Q: What does SevenNet-l3i5 (machine-learned potential) give for rhombohedral MgFeO$_{3}$ in R$\bar{3}$ (-1% biaxial strain in the (0001) plane)?
A: The E(ε) − E(0) is 1.490 meV atom⁻¹ and the mean biaxial stress (tension positive) is -2.269 GPa.

Task: estimate the EAM (force field) result for orthorhombic Fe$_{9}$PtPdNi in Amm2 (-4.5% biaxial strain in the (100) plane).
Answer: E(ε) − E(0) 15.95 meV atom⁻¹ and mean biaxial stress (tension positive) -5.649 GPa

Task: estimate the DFT-PBE result for a sheet of WS2 (+1% biaxial strain in its plane).
Answer: E(ε) − E(0) 3.026 meV atom⁻¹ and mean in-plane 2D stress (positive = tensile) 1.707 N/m

Task: estimate the PET-MAD-S 1.6 (machine-learned potential) result for In2Ga3AlP6 in Cm (+1.6% biaxial strain in the (100) plane, other dimensions held).
Answer: E(ε) − E(0) 6.209 meV atom⁻¹ and mean biaxial stress (tension positive) 2.712 GPa

Q: What does PET-OMat-S (machine-learned potential) give for In6AlAs4Sb3 in R3m (+2% biaxial strain in the (0001) plane, other dimensions held)?
A: The E(ε) − E(0) is 7.918 meV atom⁻¹ and the mean biaxial stress (tension positive) is 1.941 GPa.

Task: estimate the MACE-MPA-0+D3(BJ) (machine-learned potential) result for InGa7Se8 in P3m1 (-1.5% biaxial strain in the (0001) plane).
Answer: E(ε) − E(0) 3.775 meV atom⁻¹ and mean biaxial stress (tension positive) -1.645 GPa

Task: estimate the PET-OMAD-S (machine-learned potential) result for tetragonal RbCuTe in P4/nmm (+0.5% biaxial strain in the (001) plane).
Answer: E(ε) − E(0) 0.250 meV atom⁻¹ and mean biaxial stress (tension positive) 0.274 GPa

Q: What does PET-OMAD-S (machine-learned potential) give for rhombohedral ordered CdSe$_{0.5}$Te$_{0.5}$ in R3m (-2% biaxial strain in the (0001) plane)?
A: The E(ε) − E(0) is 5.986 meV atom⁻¹ and the mean biaxial stress (tension positive) is -1.553 GPa.

Task: estimate the DFT-PBEsol result for trigonal ordered Sn$_{0.25}$Si$_{0.75}$ in P3m1 (+2.4% uniaxial strain along [1-100]).
Answer: E(ε) − E(0) 4.667 meV atom⁻¹ and applied uniaxial stress (σ > 0 for tension) 2.805 GPa

Q: What does PET-MAD-S 1.6 (machine-learned potential) give for In3Al3PAs5 in Cm (-4.5% uniaxial strain along [001], other dimensions held)?
A: The E(ε) − E(0) is 19.23 meV atom⁻¹ and the applied uniaxial stress (σ > 0 for tension) is -5.625 GPa.

Q: What does SCAN give for rhombohedral ordered Al$_{0.5}$In$_{0.5}$N in R$\bar{3}$m (+1.5% uniaxial strain along [0001])?
A: The E(ε) − E(0) is 2.915 meV atom⁻¹ and the applied uniaxial stress (σ > 0 for tension) is 6.840 GPa.

Task: estimate the PET-OMAD-S (machine-learned potential) result for orthorhombic Ag$_{3}$Zn$_{3}$Ge$_{2}$ in Pmm2 (+1.6% biaxial strain in the (001) plane).
Answer: E(ε) − E(0) 2.280 meV atom⁻¹ and mean biaxial stress (tension positive) 1.404 GPa

Q: What does PET-OMat-S (machine-learned potential) give for tetragonal ordered SnSe$_{0.25}$Te$_{0.75}$ in P4/mmm (-1.5% biaxial strain in the (001) plane)?
A: The E(ε) − E(0) is 5.010 meV atom⁻¹ and the mean biaxial stress (tension positive) is -1.759 GPa.

Q: What does PET-OMat-S (machine-learned potential) give for rhombohedral NaLiNb$_{2}$O$_{6}$ in R3 (+3% biaxial strain in the (11-20) plane, other dimensions held)?
A: The E(ε) − E(0) is 9.200 meV atom⁻¹ and the mean biaxial stress (tension positive) is 3.150 GPa.

Task: estimate the MACE-MPA-0 (machine-learned potential) result for orthorhombic ordered W$_{0.5}$Mo$_{0.5}$N in Pmm2 (-1.5% uniaxial strain along [001], other dimensions held).
Answer: E(ε) − E(0) 4.896 meV atom⁻¹ and applied uniaxial stress (σ > 0 for tension) -10.92 GPa

Q: What does DFT-PBEsol give for orthorhombic Si$_{2}$GeO$_{6}$ in C222 (+2% biaxial strain in the (100) plane)?
A: The E(ε) − E(0) is 5.926 meV atom⁻¹ and the mean biaxial stress (tension positive) is 3.318 GPa.

Task: estimate the DFT-PBE result for tetragonal HfTi$_{2}$Si$_{2}$ in I4/mmm (+2.4% biaxial strain in the (110) plane, other dimensions held) (remark: doubtful).
Answer: E(ε) − E(0) 18.47 meV atom⁻¹

Q: What does DFT-PBEsol give for tetragonal CaSn$_{3}$Se$_{2}$S$_{2}$ in P4/mmm (-2% biaxial strain in the (001) plane)?
A: The E(ε) − E(0) is 10.26 meV atom⁻¹ and the mean biaxial stress (tension positive) is -3.492 GPa.

Task: estimate the PET-OMat-S (machine-learned potential) result for monoclinic ordered In$_{0.5}$Ga$_{0.5}$P in Cm (-0.5% biaxial strain in the (001) plane).
Answer: E(ε) − E(0) 0.429 meV atom⁻¹ and mean biaxial stress (tension positive) -0.597 GPa

Task: estimate the PET-MAD-S 1.6 (machine-learned potential) result for monoclinic ordered Ta$_{0.5}$Nb$_{0.5}$Al$_{3}$ in C2/m (+2.4% biaxial strain in the (001) plane).
Answer: E(ε) − E(0) 14.32 meV atom⁻¹ and mean biaxial stress (tension positive) 5.818 GPa

Q: What does DFT-PBEsol give for an atomically thin sheet of ordered WSe$_{1.5}$Te$_{0.5}$ (+3% uniaxial strain in its plane, at right angles to a shortest lattice vector)?
A: The E(ε) − E(0) is 9.463 meV atom⁻¹ and the uniaxial membrane stress (negative in compression) is 3.178 N/m.

Task: estimate the PET-OMat-S (machine-learned potential) result for delta-AuSn in P63/mmc (+1.5% shear strain between [0001] and [11-20]).
Answer: E(ε) − E(0) 0.357 meV atom⁻¹ and shear stress component 0.313 GPa

Q: What does CHGNet 0.3.0 (machine-learned potential) give for berlinite (AlPO$_{4}$) in P3$_{1}$21 (+1.5% uniaxial strain along [11-20])?
A: The E(ε) − E(0) is 0.425 meV atom⁻¹ and the applied uniaxial stress (σ > 0 for tension) is 0.695 GPa.

Q: What does MACE-MPA-0 (machine-learned potential) give for SiGe in R-3m (-1% biaxial strain in the (11-20) plane)?
A: The E(ε) − E(0) is 2.197 meV atom⁻¹ and the mean biaxial stress (tension positive) is -1.637 GPa.

Task: estimate the CHGNet 0.3.0+D3(BJ) (machine-learned potential) result for trigonal Sc$_{2}$InN$_{3}$ in P$\bar{3}$m1 (+2% uniaxial strain along [0001], other dimensions held).
Answer: E(ε) − E(0) 2.692 meV atom⁻¹ and applied uniaxial stress (σ > 0 for tension) 3.889 GPa

Q: What does DFT-PBEsol give for rhombohedral Sc$_{2}$InGaSe$_{6}$ in R3 (-1% biaxial strain in the (0001) plane)?
A: The E(ε) − E(0) is 1.693 meV atom⁻¹ and the mean biaxial stress (tension positive) is -1.097 GPa.

Q: What does MACE-MPA-0 (machine-learned potential) give for cubic MoNi$_{2}$Sn in Fm$\bar{3}$m (+1.5% biaxial strain in the (001) plane, other dimensions held)?
A: The E(ε) − E(0) is 7.326 meV atom⁻¹ and the mean biaxial stress (tension positive) is 5.224 GPa.

Q: What does EAM (force field) give for trigonal Fe$_{2}$Co$_{3}$Ni in P3m1 (+3% biaxial strain in the (11-20) plane, other dimensions held)?
A: The E(ε) − E(0) is 19.95 meV atom⁻¹ and the mean biaxial stress (tension positive) is 8.672 GPa.

Q: What does PET-OMAD-S (machine-learned potential) give for monoclinic SnMgO$_{2}$ in P2$_{1}$/m (-1% biaxial strain in the (001) plane)?
A: The E(ε) − E(0) is 0.347 meV atom⁻¹ and the mean biaxial stress (tension positive) is -0.343 GPa.

Task: estimate the DFT-r2SCAN result for CuIn5S4Se4 in Cmm2 (-3% uniaxial strain along [010]).
Answer: E(ε) − E(0) 4.153 meV atom⁻¹ and applied uniaxial stress (σ > 0 for tension) -1.658 GPa

Task: estimate the PET-OMAD-S (machine-learned potential) result for orthorhombic HfO$_{2}$ in Pca2$_{1}$ (-3.6% biaxial strain in the (001) plane, other dimensions held).
Answer: E(ε) − E(0) 54.12 meV atom⁻¹ and mean biaxial stress (tension positive) -23.93 GPa

Q: What does DFT (LDA) give for monoclinic ordered Sn$_{0.25}$Si$_{0.75}$O$_{2}$ in C2/m (+1% uniaxial strain along [010]) (remark: doubtful: it includes the strain energy of another functional's geometry)?
A: The E(ε) − E(0) is 3.119 meV atom⁻¹.